Calculated properties

compound & space group & system & method & remark & result \\
\hline
gaseous RuF2(CO)4 & - & name: tetracarbonyldifluororuthenium & binary-encounter-Bethe (BEB) theory on G0W0 levels//ωB97X-D3(BJ) & not checked against measurements & total electron impact ionisation cross-section at 10 eV 0.00184 Å²; total electron impact ionisation cross-section at 12 eV 0.332 Å²; total electron impact ionisation cross-section at 15 eV 1.52 Å²; total electron impact ionisation cross-section at 20 eV 4.44 Å²; total electron impact ionisation cross-section at 30 eV 10.4 Å²; total electron impact ionisation cross-section at 50 eV 16.3 Å² \\
MgZn3Se4 & P-43m & Re substitutional on Zn, ordered alloy, Re and Zn chemical potentials of 0 and 0 eV, respectively, referenced to the pure elements & r2SCAN with HSE06 band edges & not checked against measurements & formation energy (charge +2, Fermi level at VBM) 2.33 eV; formation energy (charge +1, Fermi level at VBM) 3.15 eV; formation energy (charge -1, Fermi level at VBM) 7.46 eV; formation energy (charge -2, Fermi level at VBM) 10.70 eV; formation energy ΔEf with the Fermi level at the center of the bandgap 4.47 eV \\
H-covered Si(001)-2×1 & - & reaction GeH3SiH3(g) + H* → SiH3* + GeH4(g) (exchange with a surface group; the molecule's Si atom gives one of its own H atoms to the leaving group, and takes the surface's) at a surface Ge atom next to Si, 2.36 nm² cell & HSE06-D3(BJ)//r2SCAN+rVV10 & its k-points omit Γ, so the gap may be too wide & calculated electronic gap of the thin slab model with its surface states prior to the reaction step 2.42 eV; top of the slab's occupied states referenced to vacuum before the step -5.61 eV; lowest unoccupied eigenvalue of the slab prior to the step (E_vac = 0) -3.20 eV; calculated thin-slab band gap including surface states at the transition state 2.40 eV; calculated band gap of the thin slab after the reaction step (surface states included, any gas-phase product removed) 2.42 eV; highest occupied level of the slab relative to the vacuum level after the reaction and removal of any gaseous product -5.62 eV \\
clean Ti(0001) & - & ordered monolayer of the amine C18H39N (R-NH2 → RNH2*, R = octadecyl) & rev-vdW-DF2 & not checked against measurements; r2SCAN+rVV10's magnetism here may be an artefact; a small difference, which magnifies errors; at one density or more, without spin, though the layer may be magnetic & incremental reaction energy per added molecule (3.85 → 4.49 nm⁻², negative if exothermic) -2.2 eV; incremental reaction energy per added molecule (4.49 → 5.39 nm⁻², negative if exothermic) -1.9 eV \\